Computed values

We ran PBE on LiAgTa₂O₆ [#146] and found that its cell volume per atom is 11.9 Å3/atom.

We ran PBEsol on Ta₂WMo₂ [#12] ((001) plane strained biaxially by +1.5%) and found that its longest Mo bond length in the first coordination shell is 2.791 Å and its strain component in the direction normal to (001) is -1.556 %.

We ran GFN1-xTB (tight binding) on AlB₅P₆ [#8] and found that its incompressibility is 135 GPa.

When SrCaH₄ [#31] is calculated with PET-OMat-S (machine-learned potential), the lowest optical phonon frequency at Γ (imaginary shown as negative) is 93.81 cm⁻¹.